Simulation summary

crystal; method; remark; valence offset (film less substrate) [eV]; conduction offset (film less substrate) [eV]
Pm-3m SrTiO3(100) on C2/c Y2MoO6(100); r2SCAN+rVV10 with HSE06 band edges; -; -0.0463; -0.0420
MoS2(0001) (P63/mmc) on top of KO(111) (Cmce); r2SCAN+rVV10 with HSE06 band edges; -; -0.158; -2.95
CdTe(100) (F-43m) on top of Al2O3(100) (C2/m); r2SCAN+rVV10 with HSE06 band edges; -; 3.37; -1.98
CdGeAs2(100) (I-42d) on top of BaSnO3(100) (Pm-3m), lattice match 2; r2SCAN+rVV10 with HSE06 band edges; -; 2.09; -0.0410
Ca3Ti2O7(100) (Cmc21) on top of CaTiO3(010) (Pnma); r2SCAN+rVV10 with HSE06 band edges; -; -0.142; -0.0359
Ba2PbO4(110) (I4/mmm) on top of CuInSe2(103) (I-42d); r2SCAN+rVV10 with HSE06 band edges; -; -0.931; 0.737
BaO(100) (Fm-3m) on top of NaErS2(10-14) (R-3m); r2SCAN+rVV10 with HSE06 band edges; 4f levels left out; -1.53; -1.44
ZrO2(111) (Fm-3m) on top of BP(110) (F-43m); r2SCAN+rVV10 with HSE06 band edges; -; -3.01; 0.0344
La2O3(01-11) (P-3m1) on top of Sm2O2Te(101) (I4/mmm); r2SCAN+rVV10 with HSE06 band edges; 4f levels left out; -2.70; 0.549
R-3m CuAlO2(01-12) on Cmc21 BaZnF4(010); r2SCAN+rVV10 with HSE06 band edges; -; 4.41; 0.739
SnO(001) (P4/nmm) on top of Rb2S(110) (Fm-3m); r2SCAN+rVV10 with HSE06 band edges; -; 0.599; -2.12
MgTi2O5(023) (Cmcm) on top of Ta3N5(023) (Cmcm); r2SCAN+rVV10 with HSE06 band edges; -; -1.91; 0.301
OsAs2(010) (Pnnm) on top of GaAs(110) (F-43m); r2SCAN+rVV10 with HSE06 band edges; -; -0.683; -0.735
CaSe(100) (Fm-3m) on top of AlN(10-10) (P63mc); r2SCAN+rVV10 with HSE06 band edges; -; 0.915; -1.88
P21/m HfSe3(001) on I-42d CuAlS2(110); r2SCAN+rVV10 with HSE06 band edges; -; 0.584; -1.72
LaSeF(0001) (P63/mmc) on top of HfSe2(0001) (P-3m1); r2SCAN+rVV10 with HSE06 band edges; -; -0.883; 0.566